First-principles data

revTPSS gives Co2TaZr2 (space group I4/mmm) a magnetic moment per atom of 0.00 μB/atom. DFT (r2SCAN) gives Ba3In5Pd6 (space group Immm) a crystal density of 8.03 g/cc, a ΔE vs. competing phases of 49 meV/atom, a cohesion energy of 3.70 eV/atom and a DOS at the Fermi level of 0.48 per eV per atom. DFT (r2SCAN) gives Hf2N4Zr (space group Cmcm) an ε_elec from r2SCAN of 10.74. DFT (r2SCAN) predicts that O3SiV(1 3 0) surface (space group C2/c) has an E_surf of 1.47 J/m². RPBE gives the (114) surface of Pt4Cd3In (space group I4/mmm) (remark: on (114), next to Cd, In and Pt) an E_ads(dissociated N2, adjacent fragments, RPBE) of 4.36 eV. DFT (r2SCAN) predicts that Ba8Mn8O21 (space group Pm) has a volume of 14.0 A^3/atom. DFT (r2SCAN) predicts that Zn3InAlO6 (space group R3m) has a formation energy from the elements of -2.06 eV/atom. r2SCAN, against HSE06's band edges predicts that a Pd_Ga center in wurtzite GaN (space group P63mc) has a position of the defect's donor level below E_CBM of 2.41 eV, an acceptor level position above E_v of 2.27 eV and a deepest defect energy level (above the VBM or below the CBM, whichever is closer) of 0.93 eV. DFT (r2SCAN) gives Co6Ni5 (space group P-1) (remark: 73% if the elements aren't told apart) a relative area of the most exposed facet family in the Wulff construction of 19 %. DFT (r2SCAN) gives DyMn6Sn6 (space group P6/mmm) a bulk elastic modulus of 65 GPa. r2SCAN+D4 gives ordered Hg0.125Zn0.875PSeS2 (space group C2) a shear modulus G of 16 GPa and a modulus of elasticity of 40 GPa. DFT (r2SCAN) predicts that the (102) surface of Ta4GaB (space group P4/mcc) has an E_surf of 2.93 J/m².